Simulation summary

crystal, symmetry, experimental value, method, result
ScCuSnS3, "Cmc21, No. 36", -, SevenNet-0+D3(BJ) (machine-learned potential), polycrystalline shear modulus in the Voigt-Reuss-Hill approximation 28.12 GPa; polycrystalline Young's modulus (Hill) 71.83 GPa; ν (Hill average) 0.277; longitudinal acoustic velocity (polycrystalline average) 4.410 km/s; polycrystalline shear wave velocity 2.449 km/s; θ_D from the mean sound velocity 303.9 K
Y2AsPSe8, "C2, No. 5", -, rVV10, polycrystalline shear modulus in the Voigt-Reuss-Hill approximation 12.04 GPa; polycrystalline Young's modulus (Hill) 32.34 GPa; ν (Hill average) 0.343; longitudinal acoustic velocity (polycrystalline average) 3.277 km/s; polycrystalline shear wave velocity 1.603 km/s
Au2In2BiSb, "R3m, No. 160", -, SevenNet-l3i5 (machine-learned potential), polycrystalline shear modulus in the Voigt-Reuss-Hill approximation 5.03 GPa; polycrystalline Young's modulus (Hill) 14.72 GPa; elastic stiffness constant C11 76.94 GPa; elastic stiffness constant C12 63.87 GPa; elastic stiffness constant C13 62.31 GPa; elastic stiffness constant C33 79.11 GPa
AlScO3, P21/m, "AlScO3 (Pnma): transverse speed of sound 4.86 km/s (polycrystal, bulk density 4.15 g/cm3); AlScO3 (perovskite, Pnma): shear modulus 140 GPa (isotropic aggregate), longitudinal speed of sound 10.08 km/s (isotropic aggregate value)", PET-OMat-S (machine-learned potential), polycrystalline shear modulus in the Voigt-Reuss-Hill approximation 65.27 GPa; polycrystalline Young's modulus (Hill) 166.5 GPa; ν (Hill average) 0.275; longitudinal acoustic velocity (polycrystalline average) 7.646 km/s; polycrystalline shear wave velocity 4.258 km/s; θ_D from the mean sound velocity 633.5 K